{"formula": "zinc-blende SiGe", "sg": "F-43m", "case": "Ta on Si's site, an ordered alloy, charge +1, atom: Si with 4 Ge at 2.42 to 3.11 Å and 1 Ta at 2.48 Å, 2.5 Å from the defect", "xc": "r2SCAN meta-GGA", "remark": "leaves out electrons in basins with no nucleus", "net Bader charge on Si in the ground state [e]": -0.02, "shift in the QTAIM atomic charge of Si from its value in the defect-free crystal [e]": -0.37}
{"formula": "bare Mo(110)", "case": "reaction MoCl5 → MoCl4* + Cl* at a full inhibitor layer of butanal (bound by butanal → C4H7O* + ½ H2; 5.9 per nm²), 1.54 nm² cell", "xc": "optB88-vdW//r2SCAN+rVV10", "remark": "not checked against measurements; other bonds change too; the inhibitors move aside, over an unknown barrier", "reaction energy with the products still adsorbed, referenced to the separated reactants [eV]": -1.32}
{"formula": "otherwise H-saturated Ge(001)(2×1)", "case": "reaction GeH3* + H* → GeH2* + H2(g) (elimination from an adsorbed fragment; the group's H leaves with the other site's H) at the two atoms of one dimer (Ge-GeH3 and Ge-H), periodic surface cell, 2.56 nm²", "xc": "r2SCAN+rVV10", "TS distance between the two H atoms that become bonded [Å]": 0.77, "R(Ge-H) in the transition-state geometry, shorter of the two bonds broken [Å]": 2.35, "transition-state interatomic distance of the Ge–H bond broken in the reaction, larger of two values [Å]": 2.66, "lower bound on the magnitude of the imaginary frequency at the transition state [cm-1]": 83}
{"formula": "SiHBr₂ on Si-terminated HfSi(210) (b < c < a setting)", "xc": "rev-vdW-DF2", "remark": "this method missed its lab check; some starts fell apart, so it may be short-lived", "ΔE_f (vs. HBr(g), SiH₄(g), H₂(g)) [eV]": -3.48}
{"formula": "complexation reaction [TiO(OH)₄]²⁻ + H₄SiO₄ = [Ti(H₃SiO₄)(OH)₅]²⁻ in water", "case": "ligand, in any protonation state: silicate", "xc": "PBE0-D3(BJ)/SMD//B3LYP-D4 with 12 explicit outer waters", "remark": "not checked against measurements, and ωB97M-V/SMD's mean absolute error on binding constants is 1.8 log units", "log10(K_eq) at T = 25 °C": 3.2}
{"formula": "an O vacancy in amorphous In-Ga-Zn oxide (In:Ga:Zn = 1:2:1)", "case": "171-atom sample no. 7, Fermi level at the conduction band minimum, against ½O2", "xc": "HSE06 (relaxed in HSE06)", "remark": "a learned potential made the glass; not checked against measurements", "formation energy of the energetically most favourable site, charge +2 [eV]": 2.26, "formation energy of the energetically most favourable site, charge 0 [eV]": 2.50}
{"formula": "bare Ru(0001) surface", "case": "reaction [C2H3O2]* + Ta(NMe2)5 → NMe2* + [C2H3O2]Ta(NMe2)4* (Ta(NMe2)5 = pentakis(dimethylamido)tantalum) at a full inhibitor layer of acetic acid (bound by AcOH → C2H3O2* + ½ H2; 7.6 per nm²), less one molecule per cell,, surface cell area 1.57 nm², p = 10 Pa", "xc": "transition-state theory on optB88-vdW//r2SCAN+rVV10", "remark": "not checked against measurements; from a constrained structure, not a true saddle; with estimated vibrations", "common logarithm of the forward reaction rate coefficient (per second, from the adsorbed state) at 250 °C": -25.2}
{"formula": "m-hafnium(IV) oxide", "case": "As replacing O, on O bonded to 3 Hf at 2.08 Å on average, magnetization 0 μB per cell at charge +1 and 1 μB per cell at charge 0", "xc": "r2SCAN meta-GGA", "remark": "it has rearranged away from the named sites; a lower electronic state was found; one charge is never the lowest (negative U); the host also self-traps holes; such barriers missed their lab check, and real ones can be far lower", "classical thermal barrier for hole capture from the 1D configuration-coordinate model, starting charge state 0 [eV]": 0.63, "nonradiative hole capture barrier in the Marcus approximation, charge state 0 before capture [eV]": 0.20}
{"formula": "WHO₂Cl* → WO₂Cl* + H* on W(110)", "xc": "harmonic transition-state theory on r2SCAN+rVV10//rev-vdW-DF2", "remark": "the same calculation in rev-vdW-DF2 missed its lab check on barriers", "log10 of the forward rate coefficient in s⁻¹ at 200 °C": 13.0, "log10 of the forward rate coefficient in s⁻¹ at 300 °C": 13.1, "log10 of the forward rate coefficient in s⁻¹ at 400 °C": 13.1, "log10(k_rev/s⁻¹) at 300 °C, per site at unit coverages": 7.0}
{"formula": "amorphous InGaZnO4 (cooled at 270 K/ps)", "case": "Zn atom (bonded to 4 O; 3.86 Å from the defect) at an O vacancy (charge 0; the missing O was bonded to 2 In and 1 Ga; nearest metals In at 1.0 Å, In at 2.2 Å, Ga at 2.9 Å, Ga at 3.4 Å and Zn at 3.7 Å)", "xc": "LAK on r2SCAN geometries", "remark": "such values missed their lab check; a learned potential made the glass; the structure isn't a minimum in HSE06", "QCC C_Q for Zn-67 [MHz]": -22.9}
{"formula": "wurtzite GaN", "sg": "P63mc", "case": "interstitial Ti, charge +1, spin 3/2, about C3v symmetry, nucleus: Ga with 4 N at 1.95 to 1.96 Å, 3.8 Å from the atom with the most spin, mean of 3 alike", "xc": "HSE06 hybrid DFT", "remark": "the ground state is unsure", "e²qQ/h for ⁶⁹Ga [MHz]": -2.24, "asymmetry parameter of the electric-field-gradient (EFG) tensor": 0.77, "site spin magnetisation (Voronoi-cell integration) [electrons]": 0.009, "s-orbital spin population in the atom's PAW sphere [electrons]": 0.003, "p-projected spin magnetization within the atom's PAW sphere [electrons]": 0.003, "atomic d spin population ρ_d (PAW sphere) [electrons]": 0.001}
{"formula": "Al-doped InAs (F-43m, 6.25% of In sites substituted, 1.1×10²¹ cm⁻³)", "case": "neutral dopant in a periodic supercell, lattice parameters fixed at undoped r2SCAN+rVV10 values, -43m site symmetry", "xc": "r2SCAN meta-GGA", "remark": "not checked against measurements", "average distance from Al to its nearest neighbors [Å]": 2.486, "Al displacement from the substitutional site [Å]": 0.00, "mean NN distance d_NN of the replaced atom (undoped host) [Å]": 2.634}